Simulation summary

W3MoSi8 (#65) by MACE-MPA-0 (machine-learned potential) => volume 13.5 Å³/atom
Co10Ag3Pd (#6) by DFT (PBE) => formation energy 0.23 eV/atom